Calculated properties

Task: estimate the TASK result for C15 Al2Y (remark: not checked against measurements).
Answer: ballistic conductance per unit area across the (001) plane 0.400 ×10¹⁵ S/m², ballistic conductance per unit area across the (110) plane 0.407 ×10¹⁵ S/m², ballistic conductance per unit area across the (111) plane 0.405 ×10¹⁵ S/m² and orientation-averaged ballistic conductance per unit area 0.408 ×10¹⁵ S/m²

Q: What does DFT-PBEsol give for P42/nmc HfO2 containing 6.25 cation% Y, 3.12 cation% Ti and compensating vacancies on 1.56% of O sites (fully relaxed, single Hf29Y2TiO63 SQS) (remark: not checked against measurements)?
A: The calculated band-gap energy (counting any defect levels) is 3.6 eV.

Task: estimate the r2SCAN+rVV10 result for HfF4 on clean Ru(0001) (adsorbed as the whole molecule, 0.99 per square nanometre).
Answer: deformation energy of the substrate 0.14 eV, adsorbate contribution to the deformation energy 2.46 eV, interaction term of the adsorption energy, with adsorbate and surface in their deformed geometries -4.07 eV, nonlocal dispersion contribution to the adsorption energy -0.49 eV, ΔZPVE upon adsorption 0.01 eV and highest harmonic wavenumber of the adsorbate 640 cm⁻¹

Task: estimate the ωB97M-V//ωB97X-D3(BJ) result for the electron-impact fragmentation of Cr(PF3)3 gas into the positive ion Cr(PF3)2⁺ and the negative ion PF3⁻ (remark: not checked against measurements; a ground state's spin is unsure).
Answer: Eth (thermochemical, 0 K) 6.77 eV

Q: What does DFT-r2SCAN give for B in an interstitial site at the Si-terminated CoSi2(111)–Ti(0001) coincidence boundary (interfacial solute density of one atom per 0.86 nm², 7:12 surface cells in coincidence at 10.9°, titanium layer strained by -2.2% and -2.2%) (remark: not checked against measurements; an idealized interface, with no sites tried inside the Ti; the partner has distorted; the fracture surfaces are metastable; the host has moments that may be an artifact; the interface was relaxed in a higher electronic state; the conductor would break within itself first)?
A: The surface segregation energy of an interstitial solute from bulk CoSi2 onto the CoSi2 fracture surface (< 0 when bound) is -1.97 eV.

Task: estimate the DFT-r2SCAN result for interstitial carbon in TaN (space group #187) (another low-lying site, C displaces N and occupies its site, adjacent to 6 Ta (host N off the lattice sites), 0.03 Å from the nearest ideal N site).
Answer: Bader charge on C -1.70 e and Bader atomic volume of carbon 10.7 Å³

Task: estimate the HSE06 on r2SCAN+rVV10 geometries result for P42/nmc ZrO2 containing 12.5 cation% Gd, 6.25 cation% Ge and compensating vacancies on 3.12% of O sites (fully relaxed, single Zr26Gd4Ge2O62 SQS) (remark: not checked against measurements; the polar phase is strongly distorted; 4f levels left out).
Answer: ΔE_HOMO relative to the polar Pca2_1 phase, aligned at the anions 0.02 eV and conduction band edge relative to that of the polar Pca21 phase, with levels aligned at the anions 0.11 eV

Q: What does HISS give for substitutional silicon on the nitrogen site in wurtzite GaN (space group #186) (net spin moment: 0 μB for charge +5, 1 μB for charge +4) (remark: it has rearranged away from the named sites; one charge is never the lowest (negative U); the same atoms are lower as another defect; an unsure charge correction)?
A: The mass-weighted atomic displacement between the relaxed +5 and +4 charge states is 5.88 amu^½ Å and the largest atomic displacement between the +5 and +4 charge states is 0.55 Å.

Task: estimate the RPBE on r2SCAN geometries result for Na substituting for Ti in amorphous Ti42Si8N50 (avg. over sites) (remark: not checked against measurements; a learned potential made the glass; some hops differ from the host atom's; some hops don't start from their lowest state; sites were chosen for an easy hop of the host's atom).
Answer: impurity–vacancy binding energy with a neighboring V_Ti (positive values mean attraction) -0.29 eV

Task: estimate the r2SCAN+rVV10//rev-vdW-DF2 result for the reaction Al(CH3)2Cl* → Al(CH3)2* + Cl* on Mo(110) (remark: the same calculation in rev-vdW-DF2 missed its lab check; it probably has a faster way to split).
Answer: activation energy (Ea) relative to the adsorbed reactant state 0.02 eV and apparent activation barrier, referenced to the gas-phase reactant -2.29 eV

Q: What does ωB97X-D3(BJ) give for gaseous VCl3(OEt) (name: trichloro(ethoxo)vanadium)?
A: The center-to-ligand d_min(V–Cl) is 2.137 Å, the longest V(center)–Cl(ligand) distance is 2.152 Å, the interatomic distance d(V-O) is 1.701 Å, the θ_min(Cl–V–Cl) is 107 degrees, the maximum Cl–V–Cl valence angle is 111 degrees and the narrowest Cl–V–O angle is 105 degrees.

Q: What does r2SCAN-D4//ωB97X-D3(BJ) give for the gas-phase dissociative ionization e⁻ + RhCp(C2H4) → RhCp + C2H4⁺ + 2 e⁻ (remark: not checked against measurements)?
A: The Eth (thermochemical, 0 K) is 12.23 eV.

Task: estimate the transition-state theory on HSE06-D3(BJ)//r2SCAN+rVV10 result for the etch step (*O)SiF3 + HBr(g) → *OH + SiBrF3(g) (HBr breaking the last Si-O back bond; once the site has reacted with 2 HF) on α-cristobalite SiO2(101) with 4.9 single silanols per nm² (1.63 nm² cell) (remark: r2SCAN+rVV10 missed its lab check on barriers; a higher saddle may lie on the way; the saddle covers only a later part of the step).
Answer: log10(r/s⁻¹) for barrier crossing per vacant site from the gas at 1 Torr and 25 °C -15.4, log10(r/s⁻¹) for barrier crossing per vacant site from the gas at 1 Torr and 250 °C -8.0, log10(r/s⁻¹) for barrier crossing per vacant site from the gas at 1 Torr and 600 °C -4.0, log10 rate constant for passage from the start of the path through the transition state (s⁻¹, T = 25 °C) -10.1, log10 rate constant for passage from the start of the path through the transition state (s⁻¹, T = 250 °C) -0.1 and log10 rate constant for passage from the start of the path through the transition state (s⁻¹, T = 600 °C) 5.2

Q: What does DFT-HSE06 give for amorphous In-Zn oxide (In:Zn = 2:1) (remark: a learned potential made the glass; this method's gaps are too narrow, to judge by measurements; larger cells give narrower gaps)?
A: The calculated band gap including tail states is 1.90 eV.

Q: What does DFT-r2SCAN give for an O atom (bonded to 1 Ga and 2 Zn at 1.76 to 1.97 Å) in reduced-density amorphous InGaZnO4 (ρ = 5.53 g cm⁻³) (undefected host, quenched structure no. 7) (remark: such values missed their lab check; a learned potential made the glass; the sign means little, as η is near 1)?
A: The nuclear quadrupole coupling constant C_Q of ¹⁷O is 5.07 MHz and the quadrupolar asymmetry is 0.90.

Task: estimate the ωB97M-V//r2SCAN+rVV10 with a CCSD(T) cluster correction result for the reaction BCl3(g) + H* → BCl2* + HCl(g) (exchange with a surface group; the two bonds swap partners) at a surface Ge atom next to Ge on H-covered Si(001)-2×1 (2.36 nm² supercell) (remark: not checked against measurements).
Answer: adsorption energy of the reactant before it reacts (negative values mean binding) -0.31 eV, overall reaction energy, from separated reactants to separated products 0.41 eV, E(adsorbed products) − E(separated reactants), before desorption 0.26 eV and E_des of the gaseous product 0.15 eV

Q: What does a collision-limit estimate on r2SCAN-D4//PBE0-D3(BJ) give for the gas-phase reaction AsMe2(SiH3) → AsMe2 + SiH3 (remark: not checked against measurements)?
A: The log₁₀ of the upper-bound high-pressure-limit rate coefficient in s⁻¹ at 200 °C is -9.1, the log₁₀ of the upper-bound high-pressure-limit rate coefficient in s⁻¹ at 300 °C is -4.4 and the log₁₀ of the upper-bound high-pressure-limit rate coefficient in s⁻¹ at 400 °C is -1.1.

Task: estimate the r2SCAN on HSE06 geometries result for an oxygen–silicon divacancy in sinoite (Si2N2O) (charge 0, spin 1, about C1 symmetry, nucleus: Si with 1 O at 1.63 Å and 3 N at 1.69 to 1.74 Å, 1.69 Å from the atom with the most spin, the lower in isotropic coupling's size of 2 such) (remark: the ground state is unsure; the isotropic part lacks core polarization).
Answer: isotropic hyperfine constant a(²⁹Si) 16.1 MHz and axial component b of the ²⁹Si hyperfine tensor (A∥ = a + 2b) -1.14 MHz

Q: What does ωB97M-V//ωB97X-D3(BJ) give for the gas-phase ion-pair formation e⁻ + Ag(MeCp) → Ag⁺ + MeCp⁻ + e⁻ (remark: not checked against measurements; far from the other functionals)?
A: The Eth (thermochemical, 0 K) is 7.09 eV.

Task: estimate the PBEsol ΔSCF on r2SCAN+rVV10 geometries result for a C atom (bonded to 3 H and Si; one of 3 alike) of intact adsorbed SiHMe3 on clean NiSi(010) surface (indexed in Pnma with b as the shortest axis) (areal coverage of 0.89 per square nanometer) (remark: not checked against measurements; the thin slab distorts; the surface is metastable, as it has a lower form; the hole is probably overscreened in this small cell).
Answer: core-level C 1s binding-energy shift (relative to C bonded to 3 H and Si in gaseous SiHMe3, after adding the adsorbate-free surface's work function) -0.76 eV

Q: What does DFT-r2SCAN give for substitutional magnesium on the silicon site in beta-SiC (global-minimum configuration found for each charge state) (remark: not checked against measurements)?
A: The Ω_rel at q = 0 is 7.4 Å³, the lowest (most negative or least positive) strain derivative of the formation energy among defect orientations, (001) biaxial tension, q = 0 is -169 meV/%, the upper bound over defect orientations of the formation energy change per unit tensile biaxial strain in the (001) plane, defect charge 0 is -128 meV/%, the strain sensitivity of the defect formation energy under [110] uniaxial tensile stress, signed minimum over orientations (q = 0) is -119 meV/% and the maximum ∂E_form/∂ε over orientations, uniaxial tension along [110] with lateral relaxation, charge state 0 is -60 meV/%.

Task: estimate the PBE0-D3(BJ)//ωB97X-D3(BJ) result for gaseous SiMe2(OSiMe3)2 (name: octamethyltrisiloxane).
Answer: IE_v 9.17 eV and adiabatic IP 8.75 eV

Q: What does RPBE + a Boltzmann size-effect model give for L10 CuAu (space group #123) (single-crystalline, (110) top surface, in-plane current with I ⟂ [001], specularity parameter p = 0 at all surfaces) (remark: not checked against measurements; its bulk resistivity comes from a calculation that missed its lab check; the lattice has imaginary phonons at 295 K in one or more functionals)?
A: The resistivity of a 5 nm wide square wire at 295 K is 20.1 μΩ·cm, the resistivity of a 10 nm wide square wire at 295 K is 11.6 μΩ·cm and the resistivity of a 20 nm wide square wire at 295 K is 7.28 μΩ·cm.

Task: estimate the RPBE//rev-vdW-DF2 result for BHCl adsorbed on Rh(211) (remark: the same calculation in rev-vdW-DF2 missed its lab check; some starts fell apart, so it may be short-lived).
Answer: energy of formation from BH3(g), HCl(g) and H2(g) -2.36 eV

Task: estimate the ωB97X-D3(BJ) result for the gas-phase ligand exchange InF3 + AlCl3 → InClF2 + AlCl2F.
Answer: ΔrS(298 K, 1 bar) 15.8 J/(mol K) and zero-point vibrational energy contribution to the heat of reaction 0.9 kJ/mol

Task: estimate the DD-r2SCAN result for C on Si's site next to interstitial F in diamond cubic Si (space group Fd-3m) (in its lowest form at each charge).
Answer: min eig(Pij), elastic dipole tensor, q = -1, EF − E_VBM = 0 (positive for expansion) -11.7 eV, intermediate principal component of the defect elastic dipole in charge state -1, Fermi energy at the valence-band maximum, positive for a defect that expands the host -11.0 eV and largest elastic dipole eigenvalue at charge -1, Fermi energy at the valence-band maximum (positive if the lattice expands) -10.5 eV

Task: estimate the B2GP-PLYP-D3(BJ)//ωB97X-D3(BJ) result for the reaction AlCl2(NiPr2)(g) + e⁻ → AlCl2⁻(g) + NiPr2(g) (remark: not checked against measurements).
Answer: Eth (thermochemical, 0 K) 1.72 eV

Task: estimate the r2SCAN ΔSCF result for a substitutional boron dopant complexed with interstitial fluorine in diamond-cubic Ge (space group #227) (at the measured lattice, charge 0, atom: B with 1 F at 1.50 Å and 3 Ge at 2.13 to 2.14 Å, part of the defect) (remark: such values missed their lab check, which had only other elements; one k-point can split like atoms by about 0.3 eV).
Answer: B 1s core-level binding energy shift relative to substitutional B on the Ge site in charge state -1 1.41 eV, initial-state contribution to the B 1s core-level shift relative to substitutional B on the Ge site in charge state -1 1.08 eV and final-state screening term in ΔEB(B 1s) relative to B_Ge(q = -1) 0.33 eV

Q: What does r2SCAN+rVV10//rev-vdW-DF2 give for SiN(C(CH3)(NCH3))(CH3)/δ-Ni2Si(100) (Ni-terminated, cell axes b < a < c) (remark: the same calculation in rev-vdW-DF2 missed its lab check; the surface itself rearranges)?
A: The formation energy ΔEf with respect to gaseous CH4, NH3, SiH4 and H2 is 2.56 eV.

Task: estimate the HSE06 on r2SCAN geometries result for a Ga atom (neighbours O at 1.84, 1.86 and 1.92 Å; nearest metal In at 3.00 Å; 1.65 Å from the defect) with the most spin in its sphere at an O vacancy (charge +1; the missing O was bonded to 1 In, 1 Ga and 1 Zn; nearest metals Ga at 1.6 Å, In at 2.3 Å, Zn at 2.6 Å, Ga at 3.4 Å and Zn at 3.5 Å) in amorphous In-Ga-Zn oxide (In:Ga:Zn = 2:1:1) (remark: a learned potential made the glass; this form is never the stable one in HSE06).
Answer: l = 0 component of the spin population in the atom's PAW augmentation sphere 0.100 electrons, p-projected spin density integrated over the atomic PAW sphere 0.116 electrons and on-site d spin population (PAW sphere) 0.005 electrons

Q: What does CCSD(T)//ωB97X-D3(BJ) give for the gas-phase dissociation Ge(OH)(OiPr) → Ge(OiPr) + OH (remark: not checked against measurements)?
A: The ΔE_diss(0 K) is 4.56 eV.

Task: estimate the ωB97M-V//PBE0-D3(BJ) result for the gas-phase reaction TeH(NCO) → Te + HNCO (remark: not checked against measurements; the products need a change of spin).
Answer: single-step enthalpy barrier at 298 K 170.0 kJ/mol, Gibbs activation energy of the one-step reaction at 298 K and 1 bar 171 kJ/mol, Gibbs activation energy of the one-step reaction at 500 K and 1 bar 171 kJ/mol and Gibbs activation energy of the one-step reaction at 700 K and 1 bar 171 kJ/mol